crystal & space group & theory & ρ [g/cm^3] & average nearest-neighbor distance ⟨d$_{NN}$⟩ [Å] & a-axis length [Å] & b [Å] & c lattice constant [Å] & ∠(a, c) of the conventional cell [degrees] \\
\hline
W$_{3}$Ta & No. 10 & PBE & 18.35 & 2.774 & 2.786 & 4.540 & 5.323 & 100.1 \\